DFT results

With GGA-PBEsol, we obtain for a (010)-oriented surface of potassium tantalum oxide (KTaO3) [C2/c] (thickness t = 10.6 Å) an electron affinity χ of 2.71 eV.